FeGeSi (space group No. 46), applied [001]–[100] shear of +1.8% | PBE | average nearest-neighbor distance: 2.448 angstrom | minimum distance from Ge to its nearest neighbors: 2.481 angstrom | longest Ge bond length in the first coordination shell: 2.544 angstrom
indium sesquioxide (space group No. 60), applied [010]–[100] shear of +6.75% | PBE | average nearest-neighbor distance: 2.161 angstrom | minimum distance from In to its nearest neighbors: 2.149 angstrom | longest In bond length in the first coordination shell: 2.386 angstrom
VMoCl6 (space group P-31m), +2% biaxial strain in the (10-10) plane, other dimensions held | rVV10 | average nearest-neighbor distance: 2.420 angstrom | minimum distance from V to its nearest neighbors: 2.415 angstrom | longest V bond length in the first coordination shell: 2.418 angstrom
ScGeSe<sub>2</sub>I (space group No. 119), -2.4% equibiaxial strain in (001), other strain components zero | PBEsol | average nearest-neighbor distance: 2.631 angstrom | minimum distance from Se to its nearest neighbors: 2.527 angstrom | longest Se bond length in the first coordination shell: 2.664 angstrom
SnTiO<sub>3</sub>, 2D sheet, using the SnHfO<sub>3</sub> cell parameters | PBEsol | average nearest-neighbor distance: 2.036 angstrom | z<sub>max</sub> − z<sub>min</sub> of the atomic positions: 4.046 angstrom | mean distance d<sub>avg</sub> of the 6 nearest atoms from the Ti site: 1.998 angstrom
HfTi<sub>2</sub>N<sub>3</sub> (space group No. 139), +2.4% equibiaxial strain in (100), other strain components zero | PBEsol | average nearest-neighbor distance: 2.122 angstrom | minimum distance from Ti to its nearest neighbors: 2.089 angstrom | longest Ti bond length in the first coordination shell: 2.334 angstrom
AlBiFe2O6 (space group R3, rhombohedral), uniaxial [0001] strain of +1.5%, laterally clamped | PBEsol | average nearest-neighbor distance: 1.970 angstrom | minimum distance from O to its nearest neighbors: 1.915 angstrom | longest O bond length in the first coordination shell: 2.131 angstrom
TiSi<sub>2</sub>O<sub>6</sub> (space group No. 21), -3% equibiaxial strain in (001), other strain components zero | PBE | average nearest-neighbor distance: 1.629 angstrom | minimum distance from Ti to its nearest neighbors: 1.791 angstrom | longest Ti bond length in the first coordination shell: 1.791 angstrom